Simulation summary

Ag3ZnGa (space group C2/m) by r2SCAN → Vzz at the Zn nucleus 4.33 ×10²¹ V/m², zinc electric field gradient (EFG) asymmetry parameter 0.10, magnitude of CQ(Zn) 12.8 MHz, maximum zinc nuclear quadrupole resonance (NQR) frequency 3.82 MHz, Vzz at the Ga nucleus 6.72 ×10²¹ V/m², gallium electric field gradient (EFG) asymmetry parameter 0.65
Al5CaPdRh (space group Imm2, #44) by r2SCAN → reflectivity for light of wavelength 450 nm 53 %, reflectivity for light of wavelength 550 nm 56 %, reflectivity for light of wavelength 633 nm 61 %, reflectivity for light of wavelength 650 nm 61 %